When Si-site Al complexed with H in the vicinity of the interface between SiO2 and basal-plane 4H-SiC (depth 0.6 Å in the 4H-SiC, SiO2 on Si-face (0001), interface 1) is calculated with r2SCAN meta-GGA (remark: one site in one model; its depth differs with its charge; not checked against measurements), the ΔE_b (positive if bound) with respect to H_i 7.0 Å deep in the 4H-SiC, E_F = E_VBM(4H-SiC) is 2.26 eV, the binding energy (positive if bound) relative to interstitial H 7.0 Å into the 4H-SiC, Fermi level at mid-gap of 4H-SiC is 2.38 eV and the dissociation energy to interstitial H 7.0 Å inside the 4H-SiC, Fermi level at the bottom of the 4H-SiC conduction band is -0.04 eV.